Computed values

We ran WC on Rb2CuAuO4 in Amm2, #38 (remark: doubtful) and found that its harmonic average of the effective mass of holes over crystal directions is 2.160 m_0.
When TaIrSi in F-43m, #216 is calculated with WC, the harmonic average of the effective mass of holes over crystal directions is 0.689 m_0.
When NaSrAs in F-43m is calculated with r2SCAN (remark: doubtful), the harmonic average of the effective mass of holes over crystal directions is 1.282 m_0.
When CsNaLiLaI6 in R3, #146 is calculated with r2SCAN (remark: doubtful), the harmonic average of the effective mass of holes over crystal directions is 1.558 m_0.
When Pd2SiGeS6 in Cm, #8 is calculated with r²SCAN+rVV10, the harmonic average of the effective mass of holes over crystal directions is 1.004 m_0, the Γ-point frequency of the computational cell's topmost phonon branch is 551.2 1/cm and the alloy formation enthalpy from the C2/m parent compounds PdGeS3 and PdSiS3 is 0.929 meV/atom.
We ran AM05 on IrGaS in Pmn21 and found that its harmonic average of the effective mass of holes over crystal directions is 0.309 m_0.
When scandium orthovanadate in P2/c, #13 is calculated with r2SCAN, the harmonic average of the effective mass of holes over crystal directions is 1.439 m_0, the Voigt–Reuss–Hill shear modulus is 59.36 GPa, the E_VRH is 158.9 GPa, the energy difference ΔE with respect to the I41/a phase is 29.14 meV/atom and the isotropic Poisson ratio (VRH) is 0.338.
When LaNbS4 in C2/c, #15 is calculated with r2SCAN, the harmonic average of the effective mass of holes over crystal directions is 0.509 m_0.
When Cd3Mg2S4Te in R3m, #160 is calculated with PBEsol, the harmonic average of the effective mass of holes over crystal directions is 0.415 m_0, the Voigt–Reuss–Hill shear modulus is 16.42 GPa, the E_VRH is 44.72 GPa, the C11 is 81.89 GPa and the C12 is 42.31 GPa.
When Zn2In3GaO8 in R-3m, #166 is calculated with r2SCAN (remark: doubtful), the harmonic average of the effective mass of holes over crystal directions is 1.482 m_0.
We ran rSCAN on CsK2Br3 in P-3m1, #164 and found that its harmonic average of the effective mass of holes over crystal directions is 1.557 m_0.
When LiTiPtAl in F-43m is calculated with HSE06 (remark: doubtful), the harmonic average of the effective mass of holes over crystal directions is 1.064 m_0.
We ran r2SCAN on ScNaTe2 in R3m, #160 (remark: doubtful) and found that its harmonic average of the effective mass of holes over crystal directions is 0.333 m_0.
When Cd5S2Se2Te in Imm2, #44 is calculated with LDA, the harmonic average of the effective mass of holes over crystal directions is 0.131 m_0.
We ran r2SCAN on Sc2GaAlN4 in P4mm, #99 and found that its harmonic average of the effective mass of holes over crystal directions is 0.392 m_0.
When LiReO4 in I-4 is calculated with PBEsol (remark: doubtful), the harmonic average of the effective mass of holes over crystal directions is 3.911 m_0.
When CdMgZn2Te4 in I-4 is calculated with LDA, the harmonic average of the effective mass of holes over crystal directions is 0.212 m_0.
When RbBiSe2 in R-3m is calculated with LDA (VWN) (remark: doubtful), the harmonic average of the effective mass of holes over crystal directions is 0.722 m_0.
When Na2HfWO6 in R-3, #148 is calculated with HISS+SOC (remark: doubtful), the harmonic average of the effective mass of holes over crystal directions is 3.908 m_0.
We ran v2-sregTM on Rb2SBr6 in Fm-3m, #225 (remark: doubtful) and found that its harmonic average of the effective mass of holes over crystal directions is 1.246 m_0.
When ZnScGaS3Te in P1 is calculated with PBEsol (remark: doubtful), the harmonic average of the effective mass of holes over crystal directions is 0.562 m_0.
When KMg2GaO4 in I-42m, #121 is calculated with r2SCAN (remark: doubtful), the harmonic average of the effective mass of holes over crystal directions is 2.128 m_0.
When HfOsIrAl in F-43m is calculated with r2SCAN, the harmonic average of the effective mass of holes over crystal directions is 0.134 m_0.
When Al2B3P4Sb in R3m is calculated with r²SCAN+SOC, the harmonic average of the effective mass of holes over crystal directions is 0.328 m_0.